DFT results

At the PBEsol on HSE06 geometries level, a vacancy of O next to a vacancy of O in MgO (space group Fm-3m) (charge +1, spin 1/2, about D2h symmetry) shows a total spin population on the Mg atoms of 0.78 electrons and a total spin population on the O atoms of 0.22 electrons.